Computed values

NaLi2AgI4 (space group I-42m), -3% uniaxial strain along [110]; r2SCAN+D4; theoretical smallest direct gap: 3.647 eV
cubic BAs (space group F-43m); PBEsol; highest zone-centre vibration of the computed cell: 728.5 cm⁻¹
Pb4SSe2Te (space group R3m); SevenNet-0 (machine-learned potential); volume: 31 Å³ per atom
In4GaP2Sb3 (space group R3m), +0.8% biaxial strain in the (0001) plane; PBE0-1/3; theoretical smallest direct gap: 1.037 eV; energy relative to the unstrained cell: 1.425 meV/atom; mean in-plane stress, positive in tension: 0.960 GPa
HfZrTaN3 (space group C2/c); r2SCAN; density of states within about 0.4 eV of the Fermi level: 0.342 states/eV per atom; highest zone-centre vibration of the computed cell: 575.8 cm⁻¹
In2Ti2O7 (space group C2/m), -3% biaxial strain in the (001) plane, other dimensions held; CAM-B3LYP+SOC; theoretical band gap: 8.2 eV
In2TeS4 (space group C2/m), -1.5% biaxial strain in the (001) plane; PBEsol+D3(BJ) (remark: doubtful: it relaxed to a cell whose proportions differ from the given one's by over 8%); volume: 23 Å³ per atom
Li2Ba2SbAs (space group P-6m2); PET-OMat-S+D3(BJ) (machine-learned potential); lowest optical phonon at the zone centre (negative if imaginary): 64.54 cm⁻¹
Sn2GeSi (space group P3m1); BEEF-vdW; volume: 29 Å³ per atom
Na6B2AsP3 (space group R3); PBEsol; energy of formation: -0.3 eV per atom
BaLaN4 (space group C2); LDA (remark: doubtful: it includes the strain energy of another functional's geometry); energy of formation: -1.0 eV per atom
CrMn2Ru (space group Fm-3m); MACE-MPA-0 (machine-learned potential); energy of formation: 0.0 eV per atom